Computed values

| Formula | System | Method | Remark | ⁷¹Ga quadrupole coupling C_Q (eQV_zz/h) [MHz] |
|---|---|---|---|---|
| a-InGaZnO4 model prepared by cooling at 270 K/ps | Ga atom (bonded to 4 O and 1 H; to 4 O without the defect; 1.57 Å from the defect) at an O vacancy holding one H (charge -1; as H on metal; the missing O was bonded to 2 In and 1 Ga; nearest metals Ga at 1.6 Å, In at 2.1 Å, In at 2.7 Å, Ga at 3.5 Å and Ga at 3.6 Å) | LAK on r2SCAN geometries | such values missed their lab check; a learned potential made the glass; it may ionize in a larger cell; metals trap two of the electrons, and in HSE06 such forms are almost never as stable as charge +1 | 26.2 |